Q: What does DFT-r2SCAN give for an O atom (bonded to 3 In; 2.95 Å from the defect) at an O vacancy (charge 0; the missing O was bonded to 3 In; nearest metals In at 1.7 Å, In at 1.9 Å, In at 2.0 Å, In at 3.6 Å and Zn at 3.7 Å) in amorphous phase of In-Ga-Zn-O with 3:1:1 cation stoichiometry (remark: not checked against measurements; a learned potential made the glass; with the core hole its sign may differ)?
A: The O 1s XPS binding energy shift (initial-state approximation) referenced to the mean of all O sites in the defect-free film is 0.05 eV and the ΔEB(O 1s, initial state) with respect to the same site in the defect-free cell is -0.02 eV.

Q: What does DFT-r2SCAN give for an O atom (bonded to 1 Ga and 2 Zn; 2.98 Å from the defect) (the lower in shift of 2 such) at an O vacancy with one H 4.0 Å away (charge -1; as H on metal; the missing O was bonded to 1 Ga and 2 Zn; the metals nearest to the vacant site are Zn at 1.4 Å, Zn at 1.7 Å, Ga at 2.1 Å, Ga at 3.1 Å and Zn at 3.2 Å) in gallium zinc oxide (amorphous, 1 Ga per 2 Zn) (remark: not checked against measurements; a learned potential made the glass; metals trap two of the electrons, and in HSE06 such forms are almost never as stable as charge +1; without the cell's charged background, about 0.2 eV higher per unit of positive charge; with the core hole its sign may differ)?
A: The O 1s XPS binding energy shift (initial-state approximation) referenced to the mean of all O sites in the defect-free film is -0.19 eV and the ΔEB(O 1s, initial state) with respect to the same site in the defect-free cell is 0.03 eV.

Q: What does DFT-r2SCAN give for an O atom (bonded to 3 Ga; to 2 Ga and 1 Zn without the defect; 2.64 Å from the defect) at an O vacancy holding one H (charge -1; as H on metal; the missing O was bonded to 3 Ga and 1 Zn; nearest metals Ga at 1.6 Å, Ga at 1.7 Å, Ga at 2.3 Å, Zn at 2.6 Å and Ga at 3.4 Å) in gallium zinc oxide (amorphous, 5 Ga per 1 Zn) (remark: not checked against measurements; a learned potential made the glass; metals trap two of the electrons; without the cell's charged background, about 0.2 eV higher per unit of positive charge; with the core hole its sign may differ)?
A: The O 1s XPS binding energy shift (initial-state approximation) referenced to the mean of all O sites in the defect-free film is -0.52 eV and the ΔEB(O 1s, initial state) with respect to the same site in the defect-free cell is -0.38 eV.

Q: What does DFT-r2SCAN give for an O atom (bonded to 2 In and 1 Ga; 3.74 Å from the defect) at an O vacancy (charge 0; the missing O was bonded to 1 In and 2 Ga; nearest metals Ga at 1.6 Å, In at 1.7 Å, Ga at 2.8 Å, Ga at 3.2 Å and Ga at 3.6 Å) in amorphous phase of In-Ga-Zn-O with 2:3:1 cation stoichiometry (remark: not checked against measurements; a learned potential made the glass; includes a lasting rearrangement of the glass; with the core hole its sign may differ)?
A: The O 1s XPS binding energy shift (initial-state approximation) referenced to the mean of all O sites in the defect-free film is -0.21 eV and the ΔEB(O 1s, initial state) with respect to the same site in the defect-free cell is -0.18 eV.

Task: estimate the DFT-r2SCAN result for an O atom (bonded to 3 Ga; 2.99 Å from the defect) at an O vacancy (charge +2; the missing O was bonded to 4 Ga; nearest metals Ga at 2.0 Å, Ga at 2.1 Å, Ga at 2.5 Å, Ga at 2.7 Å and Ga at 3.1 Å) in amorphous Ga2O3 (remark: not checked against measurements; a learned potential made the glass; without the cell's charged background, about 0.2 eV higher per unit of positive charge; with the core hole its sign may differ).
Answer: O 1s XPS binding energy shift (initial-state approximation) referenced to the mean of all O sites in the defect-free film 0.04 eV and ΔEB(O 1s, initial state) with respect to the same site in the defect-free cell 0.06 eV

Task: estimate the DFT-r2SCAN result for an O atom (bonded to 2 In and 2 Zn; 3.37 Å from the defect) at interstitial H (charge +1; as a hydroxyl; nearest metals In at 2.6 Å, Zn at 2.7 Å, In at 2.7 Å, Ga at 2.7 Å and In at 3.0 Å) in amorphous phase of In-Ga-Zn-O with 2:1:2 cation stoichiometry (remark: not checked against measurements; a learned potential made the glass; without the cell's charged background, about 0.2 eV higher per unit of positive charge; with the core hole its sign may differ).
Answer: O 1s XPS binding energy shift (initial-state approximation) referenced to the mean of all O sites in the defect-free film 0.31 eV and ΔEB(O 1s, initial state) with respect to the same site in the defect-free cell 0.27 eV

Task: estimate the DFT-r2SCAN result for an O atom (bonded to 4 In; 3.50 Å from the defect) at an O vacancy holding one H (charge -1; as H on metal; the missing O was bonded to 2 In and 1 Zn; nearest metals In at 1.4 Å, In at 2.0 Å, Zn at 3.1 Å, Zn at 3.2 Å and In at 3.7 Å) in amorphous In-Zn oxide (In:Zn = 2:1) (remark: not checked against measurements; a learned potential made the glass; metals trap two of the electrons, and in HSE06 such forms are almost never as stable as charge +1; includes a lasting rearrangement of the glass; without the cell's charged background, about 0.2 eV higher per unit of positive charge; with the core hole its sign may differ).
Answer: O 1s XPS binding energy shift (initial-state approximation) referenced to the mean of all O sites in the defect-free film 0.10 eV and ΔEB(O 1s, initial state) with respect to the same site in the defect-free cell -0.24 eV

Task: estimate the DFT-r2SCAN result for an O atom (bonded to 4 In; 3.07 Å from the defect) at interstitial H (charge -1; as H on metal; nearest metals In at 2.0 Å, In at 2.1 Å, In at 2.4 Å, In at 2.8 Å and In at 3.3 Å) in In₂O₃ in the amorphous phase (remark: not checked against measurements; a learned potential made the glass; usually not the lowest form at this charge; without the cell's charged background, about 0.2 eV higher per unit of positive charge; with the core hole its sign may differ).
Answer: O 1s XPS binding energy shift (initial-state approximation) referenced to the mean of all O sites in the defect-free film 0.15 eV and ΔEB(O 1s, initial state) with respect to the same site in the defect-free cell 0.15 eV

Task: estimate the DFT-r2SCAN result for an O atom (bonded to 4 Zn; 3.51 Å from the defect) at an O vacancy with one H 2.0 Å away (charge -1; as H on metal; the missing O was bonded to 1 In and 3 Zn; the metals nearest to the vacant site are In at 1.6 Å, Zn at 1.9 Å, Zn at 2.1 Å, Zn at 2.6 Å and Zn at 3.3 Å) in indium zinc oxide (amorphous, 1 In per 1 Zn) (remark: not checked against measurements; a learned potential made the glass; it may ionize in a larger cell; metals trap two of the electrons, and in HSE06 such forms are almost never as stable as charge +1; without the cell's charged background, about 0.2 eV higher per unit of positive charge; with the core hole its sign may differ).
Answer: O 1s XPS binding energy shift (initial-state approximation) referenced to the mean of all O sites in the defect-free film -0.15 eV and ΔEB(O 1s, initial state) with respect to the same site in the defect-free cell -0.09 eV

Q: What does DFT-r2SCAN give for an O atom (bonded to 3 In and 1 Ga; 3.05 Å from the defect) at interstitial H (charge +1; as a hydroxyl; nearest metals Ga at 2.4 Å, Ga at 2.6 Å, Ga at 2.7 Å, In at 2.8 Å and In at 2.9 Å) in indium gallium oxide (amorphous, 1 In per 5 Ga) (remark: not checked against measurements; a learned potential made the glass; without the cell's charged background, about 0.2 eV higher per unit of positive charge; with the core hole its sign may differ)?
A: The O 1s XPS binding energy shift (initial-state approximation) referenced to the mean of all O sites in the defect-free film is -0.04 eV and the ΔEB(O 1s, initial state) with respect to the same site in the defect-free cell is -0.15 eV.

Task: estimate the DFT-r2SCAN result for an O atom (bonded to 3 In and 1 Ga; 2.89 Å from the defect) at interstitial H (charge -1; as a hydroxyl; nearest metals In at 2.4 Å, Ga at 2.4 Å, Ga at 2.5 Å, Ga at 2.8 Å and Ga at 3.1 Å) in indium gallium oxide (amorphous, 1 In per 1 Ga) (remark: not checked against measurements; a learned potential made the glass; it may ionize in a larger cell; metals trap two of the electrons, and in HSE06 such forms are almost never as stable as charge +1; without the cell's charged background, about 0.2 eV higher per unit of positive charge; with the core hole its sign may differ).
Answer: O 1s XPS binding energy shift (initial-state approximation) referenced to the mean of all O sites in the defect-free film 0.09 eV and ΔEB(O 1s, initial state) with respect to the same site in the defect-free cell 0.33 eV

Q: What does DFT-r2SCAN give for an O atom (bonded to 4 In; to 3 In without the defect; 1.98 Å from the defect) at interstitial H (charge -1; as a hydroxyl; nearest metals Ga at 2.4 Å, In at 2.5 Å, In at 2.7 Å, In at 2.9 Å and In at 3.0 Å) in amorphous In-Ga oxide (In:Ga = 2:1) (remark: not checked against measurements; a learned potential made the glass; the structure isn't a minimum in HSE06; it may ionize in a larger cell; metals trap two of the electrons, and in HSE06 such forms are almost never as stable as charge +1; without the cell's charged background, about 0.2 eV higher per unit of positive charge; with the core hole its sign may differ)?
A: The O 1s XPS binding energy shift (initial-state approximation) referenced to the mean of all O sites in the defect-free film is -0.32 eV and the ΔEB(O 1s, initial state) with respect to the same site in the defect-free cell is 0.07 eV.

Q: What does DFT-r2SCAN give for an O atom (bonded to 2 Ga and 1 Zn; 2.78 Å from the defect) at interstitial H (charge +1; as a hydroxyl; nearest metals Zn at 2.2 Å, Zn at 2.5 Å, Ga at 2.7 Å, Zn at 2.7 Å and Ga at 2.8 Å) in amorphous Ga-Zn oxide (Ga:Zn = 1:1) (remark: not checked against measurements; a learned potential made the glass; includes a lasting rearrangement of the glass; without the cell's charged background, about 0.2 eV higher per unit of positive charge; with the core hole its sign may differ)?
A: The O 1s XPS binding energy shift (initial-state approximation) referenced to the mean of all O sites in the defect-free film is 0.23 eV and the ΔEB(O 1s, initial state) with respect to the same site in the defect-free cell is 0.00 eV.

Task: estimate the DFT-r2SCAN result for an O atom (bonded to 3 In and 1 Zn; to 3 In without the defect; 2.84 Å from the defect) at an O vacancy with one H 4.1 Å away (charge -1; as H on metal; the missing O was bonded to 3 In and 1 Ga; the metals nearest to the vacant site are In at 1.6 Å, In at 1.7 Å, In at 2.5 Å, In at 3.3 Å and In at 3.4 Å) in amorphous In-Ga-Zn oxide (In:Ga:Zn = 4:1:1) (remark: not checked against measurements; a learned potential made the glass; it may ionize in a larger cell; metals trap two of the electrons, and in HSE06 such forms are almost never as stable as charge +1; without the cell's charged background, about 0.2 eV higher per unit of positive charge; with the core hole its sign may differ).
Answer: O 1s XPS binding energy shift (initial-state approximation) referenced to the mean of all O sites in the defect-free film -0.31 eV and ΔEB(O 1s, initial state) with respect to the same site in the defect-free cell 0.38 eV

Task: estimate the DFT-r2SCAN result for an O atom (bonded to 2 In and 1 Ga; 3.24 Å from the defect) at an O vacancy with one H 3.6 Å away (charge -1; as H on metal; the missing O was bonded to 1 In, 2 Ga and 1 Zn; the metals nearest to the vacant site are Ga at 1.3 Å, In at 1.7 Å, Zn at 2.7 Å, Ga at 3.1 Å and Zn at 3.3 Å) in amorphous phase of In-Ga-Zn-O with 2:1:3 cation stoichiometry (remark: not checked against measurements; a learned potential made the glass; metals trap two of the electrons, and in HSE06 such forms are almost never as stable as charge +1; without the cell's charged background, about 0.2 eV higher per unit of positive charge; with the core hole its sign may differ).
Answer: O 1s XPS binding energy shift (initial-state approximation) referenced to the mean of all O sites in the defect-free film 0.29 eV and ΔEB(O 1s, initial state) with respect to the same site in the defect-free cell -0.19 eV

Q: What does DFT-r2SCAN give for an O atom (bonded to 1 Ga and 3 Zn; 3.27 Å from the defect) at an O vacancy holding one H (charge -1; as H on metal; the missing O was bonded to 1 Ga and 2 Zn; nearest metals Ga at 1.6 Å, Zn at 1.7 Å, Zn at 2.3 Å, Zn at 3.1 Å and Zn at 3.2 Å) in amorphous In-Ga-Zn oxide (In:Ga:Zn = 1:1:4) (remark: not checked against measurements; a learned potential made the glass; metals trap two of the electrons, and in HSE06 such forms are almost never as stable as charge +1; without the cell's charged background, about 0.2 eV higher per unit of positive charge; with the core hole its sign may differ)?
A: The O 1s XPS binding energy shift (initial-state approximation) referenced to the mean of all O sites in the defect-free film is 0.29 eV and the ΔEB(O 1s, initial state) with respect to the same site in the defect-free cell is 0.21 eV.

Task: estimate the DFT-r2SCAN result for an O atom (bonded to 3 Ga; 2.68 Å from the defect) (the higher in shift of 2 such) at an O vacancy holding one H (charge +1; as H on metal; the missing O was bonded to 1 In and 2 Ga; nearest metals Ga at 1.8 Å, Ga at 1.9 Å, In at 2.4 Å, Ga at 3.2 Å and Ga at 3.5 Å) in amorphous phase of In-Ga-Zn-O with 1:4:1 cation stoichiometry (remark: not checked against measurements; a learned potential made the glass; without the cell's charged background, about 0.2 eV higher per unit of positive charge; with the core hole its sign may differ).
Answer: O 1s XPS binding energy shift (initial-state approximation) referenced to the mean of all O sites in the defect-free film 0.89 eV and ΔEB(O 1s, initial state) with respect to the same site in the defect-free cell 0.16 eV

Task: estimate the DFT-r2SCAN result for an O atom (bonded to 3 Ga; 2.75 Å from the defect) at interstitial H (charge -1; as H on metal; nearest metals In at 1.9 Å, Ga at 1.9 Å, Zn at 2.0 Å, Ga at 3.1 Å and Ga at 3.3 Å) in amorphous phase of In-Ga-Zn-O with 1:3:2 cation stoichiometry (remark: not checked against measurements; a learned potential made the glass; usually not the lowest form at this charge; without the cell's charged background, about 0.2 eV higher per unit of positive charge; with the core hole its sign may differ).
Answer: O 1s XPS binding energy shift (initial-state approximation) referenced to the mean of all O sites in the defect-free film 0.26 eV and ΔEB(O 1s, initial state) with respect to the same site in the defect-free cell -0.48 eV

Q: What does DFT-r2SCAN give for an O atom (bonded to 4 In; to 3 In without the defect; 2.74 Å from the defect) at an O vacancy holding two H (charge 0; as two H on metals; the missing O was bonded to 1 In and 2 Zn; nearest metals Zn at 1.9 Å, In at 2.1 Å, Zn at 2.1 Å, Zn at 2.8 Å and Zn at 3.0 Å) in amorphous phase of In-Ga-Zn-O with 5:1:6 cation stoichiometry (remark: not checked against measurements; a learned potential made the glass; includes a lasting rearrangement of the glass; with the core hole its sign may differ)?
A: The O 1s XPS binding energy shift (initial-state approximation) referenced to the mean of all O sites in the defect-free film is -0.49 eV and the ΔEB(O 1s, initial state) with respect to the same site in the defect-free cell is -0.15 eV.

Q: What does DFT-r2SCAN give for an O atom (bonded to 2 Ga and 1 Zn; 2.90 Å from the defect) at interstitial H (charge +1; as a hydroxyl; nearest metals Ga at 2.4 Å, Ga at 2.5 Å, Zn at 2.5 Å, Ga at 2.6 Å and Ga at 3.4 Å) in gallium zinc oxide (amorphous, 2 Ga per 1 Zn) (remark: not checked against measurements; a learned potential made the glass; includes a lasting rearrangement of the glass; without the cell's charged background, about 0.2 eV higher per unit of positive charge; with the core hole its sign may differ)?
A: The O 1s XPS binding energy shift (initial-state approximation) referenced to the mean of all O sites in the defect-free film is 0.14 eV and the ΔEB(O 1s, initial state) with respect to the same site in the defect-free cell is -0.36 eV.

Task: estimate the DFT-r2SCAN result for an O atom (bonded to 2 In and 2 Zn; to 1 In and 2 Zn without the defect; 3.80 Å from the defect) at an O vacancy holding one H (charge -1; as H on metal; the missing O was bonded to 4 In; nearest metals In at 1.7 Å, In at 1.8 Å, In at 2.2 Å, In at 2.4 Å and Zn at 3.2 Å) in amorphous In-Ga-Zn oxide (In:Ga:Zn = 5:1:3) (remark: not checked against measurements; a learned potential made the glass; it may ionize in a larger cell; metals trap two of the electrons, and in HSE06 such forms are almost never as stable as charge +1; without the cell's charged background, about 0.2 eV higher per unit of positive charge; with the core hole its sign may differ).
Answer: O 1s XPS binding energy shift (initial-state approximation) referenced to the mean of all O sites in the defect-free film -0.07 eV and ΔEB(O 1s, initial state) with respect to the same site in the defect-free cell 0.28 eV

Q: What does DFT-r2SCAN give for an O atom (bonded to 1 Ga and 2 Zn; 3.45 Å from the defect) at an O vacancy (charge +2; the missing O was bonded to 1 In, 1 Ga and 2 Zn; nearest metals Zn at 1.5 Å, Ga at 2.3 Å, In at 2.4 Å, Ga at 3.2 Å and Zn at 3.3 Å) in underdense amorphous InGaZnO₄ of density 5.53 g/cm³ (remark: not checked against measurements; a learned potential made the glass; without the cell's charged background, about 0.2 eV higher per unit of positive charge; with the core hole its sign may differ)?
A: The O 1s XPS binding energy shift (initial-state approximation) referenced to the mean of all O sites in the defect-free film is -0.27 eV and the ΔEB(O 1s, initial state) with respect to the same site in the defect-free cell is 0.29 eV.

Task: estimate the DFT-r2SCAN result for an O atom (bonded to 1 In and 2 Ga; 3.05 Å from the defect) at an O vacancy (charge 0; the missing O was bonded to 3 Ga; nearest metals Ga at 1.6 Å, Ga at 2.0 Å, Ga at 2.1 Å, In at 3.3 Å and Ga at 3.4 Å) in indium gallium oxide (amorphous, 1 In per 2 Ga) (remark: not checked against measurements; a learned potential made the glass; includes a lasting rearrangement of the glass; with the core hole its sign may differ).
Answer: O 1s XPS binding energy shift (initial-state approximation) referenced to the mean of all O sites in the defect-free film -0.27 eV and ΔEB(O 1s, initial state) with respect to the same site in the defect-free cell -0.04 eV

Q: What does DFT-r2SCAN give for an O atom (bonded to 3 Ga and 1 Zn; 3.20 Å from the defect) at interstitial H (charge +1; as a hydroxyl; nearest metals Zn at 2.4 Å, In at 2.6 Å, Zn at 2.8 Å, Ga at 3.2 Å and Ga at 3.4 Å) in amorphous In-Ga-Zn oxide (In:Ga:Zn = 3:2:1) (remark: not checked against measurements; a learned potential made the glass; without the cell's charged background, about 0.2 eV higher per unit of positive charge; with the core hole its sign may differ)?
A: The O 1s XPS binding energy shift (initial-state approximation) referenced to the mean of all O sites in the defect-free film is 0.46 eV and the ΔEB(O 1s, initial state) with respect to the same site in the defect-free cell is 0.02 eV.